At the optB88-vdW level, Co2GaAl [P4/mmm] shows a volume of 11.9 Å³/atom. At the rev-vdW-DF2 level, LiIBr2 [P63/mmc] shows a CBM effective mass of 0.33 m0.